Compound	Space group	Functional	Nearest neighbours (C–O) [Å]	Nearest neighbours (P–O) [Å]	Nearest neighbours (Li–O) [Å]	Nearest neighbours (Fe–O) [Å]	Nearest neighbours (Na–O) [Å]
C2 Fe2 Li1 Na5 O14 P2	Pm	r2SCAN+U	1.28	1.53	1.98	2.02	2.28